formula; space group; method; remark; result
AgY2Mg; P4/mmm, No. 123; HSE06; -; calculated band gap 0.00 eV
Zn2HgSe2Te; Cm; HSE06; -; calculated smallest direct gap 1.288 eV
Co16MoFe; C2/m, No. 12; r²SCAN; -; energy of formation 0.04 eV per atom
NbCu3; Pm-3m; LDA; doubtful: it includes the strain energy of another functional's geometry; energy of formation 0.38 eV per atom